Computed values

According to ωB97X-D3(BJ), gaseous CrO2(NEtMe)2⁻ (doublet, anion of: bis(ethylmethylamido)dioxochromium) has a Hirshfeld charge on the Cr atom of 0.62 e, a Hirshfeld charge on each O atom of -0.47 e, a Hirshfeld charge on each ethylmethylamido ligand of -0.35 e, a Hirshfeld spin population on the Cr atom of 0.92, a Hirshfeld spin population on each O atom of -0.01 and a Hirshfeld spin population on each ethylmethylamido ligand of 0.05.